crystal, theory, remark, "300 °C reverse rate constant per site at unit coverages, log10(k/s⁻¹)"
the reaction NH3* + Cl* → NH2* + HCl* on Al-terminated θ-CuAl2(001), harmonic transition-state theory on r²SCAN+rVV10//rev-vdW-DF2, the same calculation in rev-vdW-DF2 missed its lab check on barriers, 5.0
surface reaction CNH2_ads → NH2_ads + C_ads at the Co/Si-terminated (100) surface of CoSi, harmonic transition-state theory on rev-vdW-DF2, this method missed its lab check on barriers; the surface itself rearranges, 1.9
the reaction CoCp(CO)2* + H* → Co(CO)2* + CpH* on Al/Co-terminated CoAl(110), harmonic transition-state theory on optB88-vdW//rev-vdW-DF2, "the same calculation in rev-vdW-DF2 missed its lab check on barriers; only an estimate, as no saddle converged", 6.4
the reaction TiCpCl2* + AlH3Cl* → TiHCpCl2* + AlH2Cl* on Al-terminated γ-TiAl(110), harmonic transition-state theory on r²SCAN+rVV10//rev-vdW-DF2, "the same calculation in rev-vdW-DF2 missed its lab check on barriers; a bond is so stretched that an adsorbate may be little more than its pieces; the energy of spin polarization is rev-vdW-DF2's; the barrier may be far too high, as the path may not begin at the reactant's lowest pose; the slab's lower magnetic state isn't used; further bonds break past the saddle", 9.0